Compound	System	Theory	Remark	Result
amorphous Al2O3 with 7.2 OH per nm²	reaction MoCl5 → MoCl4* + Cl* at a full inhibitor layer of methanesulfonic acid (bound by MeSO3H + OH* → CH3SO3* + H2O; 3.6 per nm²), less one molecule per cell,, 1.11 nm² cell	r2SCAN+rVV10	an unconfirmed saddle; one patch of a glass that a learned potential made; the slab has a lower form	Bader charge of the reacting Al atom at the transition state 2.58 e; Bader charge of the reacting O atom at the transition state -1.33 e; Bader charge of the reacting Mo atom at the transition state 2.20 e; Bader charge of the reacting Cl atom at the transition state -0.67 e
AlN(10-10) surface, no adsorbates or surface termination groups	reaction SiMe3(NMe2) → SiMe3* + NMe2* (dissociative adsorption), 0.93 nm² surface cell	r2SCAN+rVV10	-	Bader charge of the reacting Al atom at the transition state 2.50 e; Bader charge of the reacting Si atom at the transition state 2.90 e